DFT results

- methylated amorphous SiO2 (a model of SiOCH), with 2.8 Si-CH3 and 1.4 OH per nm², reaction O-H* + Ru(tmm)(CO)3 → O-Ru(CO)3(tmm·H)* (Ru(tmm)(CO)3 = tricarbonyl(trimethylenemethane)ruthenium) at a full inhibitor layer of butylphosphonic acid (bound by BuPO3H2 + OH* → PC4H10O3* + H2O; 0.7 per nm²), 1.45 nm² cell: r2SCAN+rVV10 (remark: one patch of a glass that a learned potential made; the slab may have a lower form) net Bader charge of the reacting O atom at the TS -1.47 e, net Bader charge of the reacting H atom at the TS 0.60 e, net Bader charge of the reacting Ru atom at the TS 0.95 e, net Bader charge of the reacting C atom at the TS -0.14 e
- a-HfO$_{2}$ slab with 6.7 surface OH per nm², reaction O-H* + Ru(EtCp)(NC4H4) → O-Ru(NC4H4)* + EtCpH (Ru(EtCp)(NC4H4) = (ethylcyclopentadienyl)(pyrrolyl)ruthenium), 1.19 nm² supercell: r2SCAN+rVV10 (remark: one patch of a glass that a learned potential made) net Bader charge of the reacting O atom at the TS -1.25 e, net Bader charge of the reacting H atom at the TS 0.38 e, net Bader charge of the reacting Ru atom at the TS 0.84 e
- a-Al$_{2}$O$_{3}$ slab with 7.2 surface OH per nm², reaction O-H* + MoO2Cl2 → O-MoO2Cl* + HCl at a full inhibitor layer of benzenethiol (bound by PhSH + OH* → C6H5S* + H2O; 2.7 per nm²), less one molecule per cell,, 1.11 nm² supercell: r2SCAN+rVV10 (remark: one patch of a glass that a learned potential made; the slab has a lower form) net Bader charge of the reacting O atom at the TS -1.37 e, net Bader charge of the reacting H atom at the TS 0.48 e, net Bader charge of the reacting Mo atom at the TS 2.56 e, net Bader charge of the reacting Cl atom at the TS -0.53 e